Simulation summary

Q: What does DFT-r2SCAN give for MgBe$_3$Po$_4$ in P$\bar{4}$3m, #215?
A: The hole mass (harmonic mean over directions) is 0.224 m_e, the shear modulus (Hill average) is 23.43 GPa, the Young's modulus (Hill average) is 59.82 GPa, the energy of mixing from BePo and MgPo in the F-43m structure is 59.76 meV/atom, the Poisson's ratio (Hill average) is 0.277 and the longitudinal speed of sound in a polycrystal is 3.403 km/s.

Task: estimate the WC result for the lithium lutetium sulfide LiLuS$_2$ in I4$_1$/amd, #141.
Answer: hole mass (harmonic mean over directions) 0.503 m_e

Q: What does rVV10 give for the lithium scandium iodide LiScI$_4$ in C2/m, #12 (remark: doubtful)?
A: The hole mass (harmonic mean over directions) is 0.684 m_e.

Task: estimate the rev-vdW-DF2 result for rhombohedral chromium trichloride (remark: doubtful).
Answer: hole mass (harmonic mean over directions) 2.844 m_e

Q: What does r2SCAN+D3(BJ) give for FeC$_6$Sn$_2$N$_6$ in P$\bar{3}$, #147?
A: The hole mass (harmonic mean over directions) is 2.681 m_e.

Q: What does rVV10 give for the barium bismuth fluoride BaBi$_2$F$_{12}$ in P$\bar{1}$, #2 (remark: doubtful)?
A: The hole mass (harmonic mean over directions) is 9.089 m_e.

Task: estimate the DFT-PBEsol result for CsKRb2Ca4As4 in I4mm.
Answer: hole mass (harmonic mean over directions) 1.136 m_e, shear modulus (Hill average) 10.85 GPa, Young's modulus (Hill average) 28.08 GPa, highest zone-centre vibration of the computed cell 247.4 cm⁻¹, median energy of the optical transitions 3.627 eV and energy of mixing from CsRbCa2As2 and KRbCa2As2 in the P4mm structure 0.485 meV/atom

Task: estimate the DFT-r2SCAN result for Ba2SrLaRuZnO8 in Amm2 (remark: doubtful).
Answer: hole mass (harmonic mean over directions) 1.987 m_e

Q: What does r2SCAN+rVV10 give for a sheet of Sn$_4$PtS$_3$Se$_7$ in Cm, #8 (1 monolayer)?
A: The hole mass (harmonic mean over directions) is 0.523 m_e.

Task: estimate the r2SCAN+D3(BJ) result for W3SeS4Te in Cm.
Answer: hole mass (harmonic mean over directions) 0.789 m_e and energy of mixing from W3S5Te and W3Se5Te in the Cm structure -2.771 meV/atom

Q: What does GLLB-SC give for ZGP in C2, #5?
A: The hole mass (harmonic mean over directions) is 0.190 m_e.
When ZnGeP2 (I-42d) is measured, the hole mass is 0.5 m_e (260 to 430 K, transport).

Q: What does DFT-PBEsol give for the scandium gallium nitride Sc$_3$Ga$_5$N$_8$ in I$\bar{4}$m2, #119?
A: The hole mass (harmonic mean over directions) is 1.511 m_e, the shear modulus (Hill average) is 60.95 GPa, the Young's modulus (Hill average) is 162.9 GPa, the highest zone-centre vibration of the computed cell is 666.0 cm⁻¹, the median energy of the optical transitions is 5.918 eV and the energy of mixing from ScN and GaN in the F-43m structure is 80.88 meV/atom.

Q: What does DFT-r2SCAN give for Cs$_2$Rb$_2$Na$_8$As$_3$P in Fmm2, #42 (remark: doubtful)?
A: The hole mass (harmonic mean over directions) is 1.171 m_e.

Task: estimate the DFT-PBEsol result for the cesium rubidium bromide CsRb$_4$Br$_5$ in Immm, #71 (remark: doubtful).
Answer: hole mass (harmonic mean over directions) 1.354 m_e

Task: estimate the rVV10 result for the lithium chromium bromide LiCrBr$_4$ in P2/m, #10.
Answer: hole mass (harmonic mean over directions) 1.373 m_e, shear modulus (Hill average) 12.39 GPa, Young's modulus (Hill average) 31.35 GPa, largest spin moment on one atom 2.888 μB and Poisson's ratio (Hill average) 0.265

Q: What does r2SCAN+D3(BJ) give for ZrSnS$_3$Se in Pmn2$_1$, #31?
A: The hole mass (harmonic mean over directions) is 0.905 m_e.

Q: What does TASK give for BiSb3S2Te4 in Pm (remark: doubtful)?
A: The hole mass (harmonic mean over directions) is 0.173 m_e.

Task: estimate the vdW-DF-cx result for CaSbO$_4$ in P$\bar{1}$, #2 (remark: doubtful).
Answer: hole mass (harmonic mean over directions) 7.713 m_e

Q: What does r2SCAN+SOC give for the cesium potassium cadmium fluoride CsK$_2$CdF$_5$ in Immm, #71 (remark: doubtful)?
A: The hole mass (harmonic mean over directions) is 1.929 m_e.

Task: estimate the MGGAC result for InGa4Sb5 in Imm2.
Answer: hole mass (harmonic mean over directions) 0.177 m_e and median energy of the optical transitions 3.970 eV

Q: What does DFT-PBEsol give for Sc$_2$BiSbO$_8$ in Immm, #71?
A: The hole mass (harmonic mean over directions) is 1.590 m_e, the shear modulus (Hill average) is 81.05 GPa, the Young's modulus (Hill average) is 210.0 GPa, the highest zone-centre vibration of the computed cell is 710.7 cm⁻¹, the energy of mixing from ScBiO4 and ScSbO4 in the Cmmm structure is 1.644 meV/atom and the Poisson's ratio (Hill average) is 0.295.

Task: estimate the DFT-r2SCAN result for AgGaSeSO$_8$ in Cm, #8 (remark: doubtful).
Answer: hole mass (harmonic mean over directions) 4.063 m_e

Task: estimate the LAK result for strontium yttrate in Fd$\bar{3}$m, #227.
Answer: hole mass (harmonic mean over directions) 1.597 m_e

Q: What does DFT-r2SCAN give for InGa$_2$Al$_2$P$_3$Sb$_2$ in C2, #5?
A: The hole mass (harmonic mean over directions) is 0.214 m_e and the energy of mixing from In3Al2P3Sb2 and Ga3Al2P3Sb2 in the Imm2 structure is 3.607 meV/atom.